Simulation summary

## FrOsF6 (R-3)
DFT (r2SCAN) results
energy offset of the next same-spin conduction band: 0.01 eV
density of states effective mass of holes: 49 m_e
valence band effective density of states Nv at 300 K: 8.7e+21 cm^-3
spacing between the uppermost valence band and the next one of like spin: 0.00 eV

## gadolinium orthoaluminate (Pm3̄m, no. 221)
DFT (r2SCAN) results
energy offset of the next same-spin conduction band: 0.00 eV
effective mass of a hole (m*h): 1.5 m_e
density of states effective mass of holes: 2.9 m_e
valence band effective density of states Nv at 300 K: 1.3e+20 cm^-3
spacing between the uppermost valence band and the next one of like spin: 0.00 eV

## NaSrCeF₆ (P3, no. 143)
r2SCAN+U results
energy offset of the next same-spin conduction band: 0.04 eV
density of states effective mass of holes: 44 m_e
valence band effective density of states Nv at 300 K: 7.3e+21 cm^-3

## delta-gadolinium disilicate (Pnma, no. 62)
DFT (r2SCAN) results
energy offset of the next same-spin conduction band: 0.00 eV
effective mass of a hole (m*h): 4.3 m_e
density of states effective mass of holes: 5.7 m_e
valence band effective density of states Nv at 300 K: 3.5e+20 cm^-3
spacing between the uppermost valence band and the next one of like spin: 0.00 eV

## CsBa₂Fe₂F₁₁ (I4/mmm, no. 139)
r2SCAN+U results
energy offset of the next same-spin conduction band: 0.00 eV
effective mass of a hole (m*h): 10 m_e
density of states effective mass of holes: 9.7 m_e
valence band effective density of states Nv at 300 K: 7.6e+20 cm^-3
spacing between the uppermost valence band and the next one of like spin: 0.25 eV

## Rb₂CeNpO₆ (Fm3̄m, no. 225)
DFT (r2SCAN) results
energy offset of the next same-spin conduction band: 0.00 eV
density of states effective mass of holes: 37 m_e
valence band effective density of states Nv at 300 K: 5.5e+21 cm^-3
spacing between the uppermost valence band and the next one of like spin: 0.51 eV

## GdLu(PO₄)₂ (I4̄m2, no. 119)
DFT (r2SCAN) results
energy offset of the next same-spin conduction band: 0.00 eV
ΔE from CBM to opposite-spin CBM: 1.29 eV
effective mass of a hole (m*h): 3.4 m_e
density of states effective mass of holes: 4.6 m_e
valence band effective density of states Nv at 300 K: 2.5e+20 cm^-3
spacing between the uppermost valence band and the next one of like spin: 0.00 eV

## Li2GdYF8 (I-4)
DFT (r2SCAN) results
energy offset of the next same-spin conduction band: 0.00 eV
ΔE from CBM to opposite-spin CBM: 1.78 eV
effective mass of a hole (m*h): 23 m_e
density of states effective mass of holes: 16 m_e
valence band effective density of states Nv at 300 K: 1.6e+21 cm^-3
spacing between the uppermost valence band and the next one of like spin: 0.04 eV

## CeIClF (R3m, no. 160)
r2SCAN+rVV10 results
energy offset of the next same-spin conduction band: 0.00 eV
density of states effective mass of holes: 43 m_e
valence band effective density of states Nv at 300 K: 7.2e+21 cm^-3
spacing between the uppermost valence band and the next one of like spin: 0.00 eV

## LiRaFeF₆ (P312, no. 149)
r2SCAN+U results
energy offset of the next same-spin conduction band: 0.00 eV
effective mass of a hole (m*h): 10 m_e
density of states effective mass of holes: 12 m_e
valence band effective density of states Nv at 300 K: 9.9e+20 cm^-3
spacing between the uppermost valence band and the next one of like spin: 0.00 eV

## Na₂Gd₂MgSi₄O₁₂F₂ (P2₁/c, no. 14)
DFT (r2SCAN) results
energy offset of the next same-spin conduction band: 0.00 eV
effective mass of a hole (m*h): 7.4 m_e
density of states effective mass of holes: 8.0 m_e
valence band effective density of states Nv at 300 K: 5.7e+20 cm^-3
spacing between the uppermost valence band and the next one of like spin: 0.00 eV

## LiCuMgF₆ (P4₂nm, no. 102)
DFT (r2SCAN) results
energy offset of the next same-spin conduction band: 0.00 eV
density of states effective mass of holes: 33 m_e
valence band effective density of states Nv at 300 K: 4.8e+21 cm^-3
spacing between the uppermost valence band and the next one of like spin: 0.00 eV

## GaUF₆ (Fm3̄m, no. 225)
r2SCAN+U results
energy offset of the next same-spin conduction band: 0.00 eV
effective mass of a hole (m*h): 4.9 m_e
density of states effective mass of holes: 9.1 m_e
valence band effective density of states Nv at 300 K: 6.9e+20 cm^-3
spacing between the uppermost valence band and the next one of like spin: 0.01 eV